Computed values

According to LDA, the (100) facet of AuKCl4 (space group I4/mcm, #140) (10.6 Å film) has an E$_{vac}$ − E$_{VBM}$ of 7.1 eV.
At the PBE level, a neutral N vacancy (next to 4 Sc and 2 Y) in YSc4N5 (space group C2/m) (30-atom cell, from the pure elements) shows a formation enthalpy of 3.2 eV.
According to PBE, Al$_4$CuIr (space group I422, no. 97) has a lattice constant a of 6.076 Å and a c-axis length of 5.009 Å.
According to PBE, FeAl$_3$Co$_4$ (space group Im$\bar{3}$m, no. 229) has a calculated E$_{gap}$ of 0.0 eV.
According to PW91, a (100)-oriented slab of SnNa$_3$ (slab thickness of about 10 Å) has a vacuum work function of 2.9 eV.
At the LDA level, a neutral Zr vacancy in AlZr$_2$C MAX phase (space group P6$_3$/mmc, no. 194) (vs. pure elements, 32 atoms/cell) shows a formation enthalpy of 6.0 eV.
According to PBEsol, a neutral N vacancy (site 2 of 3) in Sc4InN5 (space group R-3m) (30-atom cell, from the pure elements) has a formation enthalpy of 3.6 eV.
According to LDA, a neutral Al antisite on the Ag site in AlAg (space group P$\bar{6}$m2, no. 187) (Al-rich limit, 36-atom supercell) has a formation enthalpy of 0.7 eV.